At the PBEsol level, monoclinic FH5Li6 (C2/m, no. 12) shows a mean distance from F to its 6 nearest neighbours of 1.984 Å and a mean distance from H to its 6 nearest neighbours of 1.998 Å. According to HSE06, tetragonal BrILi4O (I4mm, no. 107) has a calculated smallest direct gap of 5.575 eV. At the HSE12s level, tetragonal S2Si (I-42d, no. 122) (+2.25% uniaxial deformation along [110], cell otherwise fixed) shows a calculated band gap of 4.38 eV. At the PBEsol level, hexagonal CdMg3O4 (P-6m2, no. 187) shows a volume of 12.4 Å³ per atom. According to r2SCAN, orthorhombic Cd2HgSTe3Zn (Pmm2, no. 25) has a mean electron mass of 0.07 electron masses. According to PBEsol, trigonal InN6Sc5 (P-3m1, no. 164) has a bulk modulus of 208 GPa. According to r2SCAN, orthorhombic AgNaSe6Sr2Y2 (Amm2, no. 38) has a lowest optical phonon at the zone centre (negative if imaginary) of 31.12 cm⁻¹. At the PBEsol level, tetragonal AlCuHg2Se4 (I-4, no. 82) shows a shear modulus (Hill average) of 20.44 GPa, a Young's modulus (Hill average) of 55.12 GPa, an elastic constant C11 of 78.00 GPa, an elastic constant C12 of 53.12 GPa, an elastic constant C13 of 52.49 GPa and an elastic constant C33 of 74.68 GPa. At the HSE06 level, hexagonal PtRu5 (P-62m, no. 189) shows an energy of formation of 0.01 eV per atom. At the LDA level, RbNaI2O6 (Pm) shows a calculated band gap of 0.87 eV. At the HISS level, ZnSiN2 (I-42d) (+2% biaxial strain in the (110) plane, other dimensions held) shows a calculated band gap of 5.29 eV. According to r2SCAN, AgZnBiO4 (I-4) has a volume of 16.4 Å³ per atom.